Computed values

r2SCAN+rVV10 run on Cs2N3Br in P4/mbm, No. 127 finished: average volume per atom = 27 A^3/atom
DFT-HSE06 run on Hf4Nb2O13 in Ima2 finished: average volume per atom = 11 A^3/atom
r2SCAN+U run on FeSrO3 in C2/m, No. 12 finished: average volume per atom = 12 A^3/atom
r2SCAN+U run on Ba2CoSbO6 in I4/mmm finished: average volume per atom = 13 A^3/atom